Calculations on the decomposition CH2CH* → CH2C* + H* over Al-terminated γ-TiAl(110) with RPBE//rev-vdW-DF2 (remark: not checked against measurements) yield an energy change of the surface reaction, each species adsorbed on its own of -0.35 eV.